WNbS3Se (No. 156), +3% biaxial strain parallel to (0001) / rev-vdW-DF2 / (0001) out-of-plane strain -1.001 %
ScLuO3 (P3m1), +1.2% biaxial strain in the (0001) plane / DFT (PBE) / (0001) out-of-plane strain -1.373 %
ZrV2SSe5 (P3m1), -2.4% biaxial strain in the (0001) plane / PBE+D3(BJ) / (0001) out-of-plane strain 1.825 %
CoNi5O6 (cobalt nickel oxide) (No. 164), +1.2% biaxial strain parallel to (0001) / DFT (PBEsol) / (0001) out-of-plane strain -1.553 %
δ-molybdenum mononitride (No. 186), +1% biaxial strain parallel to (0001) / DFT (LDA) / (0001) out-of-plane strain -0.612 %
Ge2Bi2Te5 (No. 160), +2% biaxial strain parallel to (0001) / rev-vdW-DF2 / (0001) out-of-plane strain -1.718 %
Sc2InN3 (P-3m1), -2.4% biaxial strain in the (0001) plane / DFT (PBE) / (0001) out-of-plane strain 1.201 %
Co-Cu-Al compound Co2Cu3Al2 (No. 160), +0.5% biaxial strain parallel to (0001) / DFT (PBEsol) / (0001) out-of-plane strain -0.293 %
Al2PAs (No. 160), -2.4% biaxial strain parallel to (0001) / DFT (PBEsol) / (0001) out-of-plane strain 1.372 %
W2MoO9 (tungsten molybdenum oxide) (No. 164), +0.75% biaxial strain parallel to (0001) / DFT (PBEsol) / (0001) out-of-plane strain -0.871 %
AlInSeTe (No. 156), -0.8% biaxial strain parallel to (0001) / rev-vdW-DF2 / (0001) out-of-plane strain 0.480 %
TlSr2AsI2 (No. 187), +0.75% biaxial strain parallel to (0001) / DFT (PBE) / (0001) out-of-plane strain -0.428 %
Ge2Si (No. 156), +4.5% biaxial strain parallel to (0001) / DFT (PBEsol) / (0001) out-of-plane strain -1.749 %
CdPSe3 (No. 148), -1% biaxial strain parallel to (0001) / r2SCAN+D3(BJ) / (0001) out-of-plane strain 0.669 %
SnGe2Si5 (No. 156), +1.6% biaxial strain parallel to (0001) / DFT (r2SCAN) / (0001) out-of-plane strain -0.559 %
GaAlSb2 (gallium aluminum antimonide) (No. 160), +0.5% biaxial strain parallel to (0001) / DFT (PBE) / (0001) out-of-plane strain -0.233 %